DFT results

tetragonal ordered Rb0.5Li0.5GaS2 [I-4, No. 82] by hybrid DFT (HSE06) (remark: doubtful: two programs disagree under PBEsol) -> shortest Ga–neighbor distance in the first coordination shell 2.278 angstrom